DFT results

Task: estimate the r²SCAN+rVV10 result for H2O adsorbed on hydroxylated monoclinic HfO2(-111), with 2.3 terminal OH, 2.3 bridging OH and 2.3 H2O per nm² (non-dissociative adsorption, θ = 0.76 nm⁻²).
Answer: shortest adsorbate–surface O–Hf distance 2.28 angstrom, minimum H···O distance of the O–H···O hydrogen bonds donated by the adsorbate 1.62 angstrom and largest change in O-H bond length on adsorption 0.052 angstrom